First-principles data

With PBEsol + dilute-defect thermodynamics, we obtain for Pd_i in PdAl in P213 (most stable open-site configuration found, dumbbells excluded) (remark: not checked against measurements) an effective (Arrhenius) formation energy at 300 °C (stoichiometric crystal) of 3.49 eV, an effective (Arrhenius) formation energy at 300 °C (0.2 at.% excess Al) of 4.28 eV and an effective (Arrhenius) formation energy at 300 °C (0.2 at.% excess Pd) of 2.69 eV. Calculations on V_Si in TiSi2 in Fddd (cell axes in order of increasing length a, b, c) with RPBE + dilute-defect thermodynamics (remark: the same calculation in r2SCAN missed its lab check on diffusion in compounds) yield an effective (Arrhenius) formation energy at 300 °C (stoichiometric crystal) of 2.33 eV, an effective (Arrhenius) formation energy at 300 °C (0.2 at.% excess Si) of 3.27 eV and an effective (Arrhenius) formation energy at 300 °C (0.2 at.% excess Ti) of 1.56 eV. With r2SCAN + dilute-defect thermodynamics, we obtain for Lu on Al's site paired with interstitial Al in Al3Lu in Pm-3m (lowest such form found) (remark: not checked against measurements) an effective (Arrhenius) formation energy at 300 °C (stoichiometric crystal) of 3.69 eV, an effective (Arrhenius) formation energy at 300 °C (0.2 at.% excess Al) of 4.99 eV and an effective (Arrhenius) formation energy at 300 °C (0.2 at.% excess Lu) of 2.00 eV. With RPBE + dilute-defect thermodynamics, we obtain for Hf_Al in Al3Hf in I4/mmm (Wyckoff site of multiplicity 2 (4/mmm) in the D022-ordered structure) (remark: not checked against measurements) an effective (Arrhenius) formation energy at 300 °C (stoichiometric crystal) of 0.98 eV, an effective (Arrhenius) formation energy at 300 °C (0.2 at.% excess Al) of 2.93 eV and an effective (Arrhenius) formation energy at 300 °C (0.2 at.% excess Hf) of 0.00 eV. Calculations on interstitial Ni in Ni2Si in Pnma (Ni-Ni dumbbell on Ni's site, oriented about ⟨010⟩) with r2SCAN + dilute-defect thermodynamics (remark: not checked against measurements) yield an effective (Arrhenius) formation energy at 300 °C (stoichiometric crystal) of 3.33 eV, an effective (Arrhenius) formation energy at 300 °C (0.2 at.% excess Ni) of 3.04 eV and an effective (Arrhenius) formation energy at 300 °C (0.2 at.% excess Si) of 4.20 eV. With PBEsol + dilute-defect thermodynamics, we obtain for interstitial Al in Cu3Al in Pmmn (in an open site, not as a dumbbell, lowest such form found, with the a axis shorter than b) (remark: not checked against measurements) an effective (Arrhenius) formation energy at 300 °C (stoichiometric crystal) of 3.82 eV, an effective (Arrhenius) formation energy at 300 °C (0.2 at.% excess Al) of 3.53 eV and an effective (Arrhenius) formation energy at 300 °C (0.2 at.% excess Cu) of 4.11 eV. Calculations on Li_i in Al3Li in Pm-3m (most stable open-site configuration found, dumbbells excluded) with r2SCAN + dilute-defect thermodynamics (remark: not checked against measurements) yield an effective (Arrhenius) formation energy at 300 °C (stoichiometric crystal) of 2.27 eV, an effective (Arrhenius) formation energy at 300 °C (0.2 at.% excess Al) of 2.35 eV and an effective (Arrhenius) formation energy at 300 °C (0.2 at.% excess Li) of 2.19 eV. With PBEsol + dilute-defect thermodynamics, we obtain for Al_W in Al5W in P6322 (remark: not checked against measurements) an effective (Arrhenius) formation energy at 300 °C (stoichiometric crystal) of 1.48 eV, an effective (Arrhenius) formation energy at 300 °C (0.2 at.% excess Al) of 0.00 eV and an effective (Arrhenius) formation energy at 300 °C (0.2 at.% excess W) of 3.02 eV.